According to LDA, trigonal sulphur (P3₂21) (ε_[1-100] = -3%, uniaxial) has a calculated electronic band gap of 1.5 eV. Experimentally, unstrained S (Fddd) has a band gap of 2.5 eV.